CuPt-type GaAs<sub>0.5</sub>Sb<sub>0.5</sub> was studied in MACE-MPA-0 (machine-learned potential), where its volume equals 26.8 Å³/atom.
Within revPBE, CdSnSi2O7 [C2] is found to have a volume of 12.6 Å³/atom.